First-principles data

With r2SCAN+rVV10, we obtain for RuO4 adsorbed on a full inhibitor layer of hexafluoroacetylacetone (enol) (bound by Hhfac → C5HO2F6* + ½ H2; 2.8 per nm²), less one molecule per cell, on clean TiN (100) facet (1.78 nm² cell) a minimum interatomic distance between O of the adsorbed molecule and Ti of the substrate surface of 1.74 Å, a vertical distance of the precursor's Ru above the undisturbed layer's highest heavy atom of -3.4 Å and an adsorbate net charge from Bader analysis of -2.36 e.